DFT results

PBEsol on r²SCAN+rVV10 geometries predicts that an unsupported 6-cation-layer ZrO₂ (001) slab cleaved from the monoclinic P21/c phase (2×1 cell, bare, doped with 2 Dy for Zr and 1 O vacancy per 54 Å² cell, dopants in the second cation layer) (remark: not checked against measurements; includes a lasting rearrangement of the host) has an incorporation energy per Dy dopant from C-type Dy₂O₃, with monoclinic ZrO₂ as by-product of -0.097 eV per Dy and an E_vac offset change vs. undoped film (dopant-side face − far face) of -0.50 eV.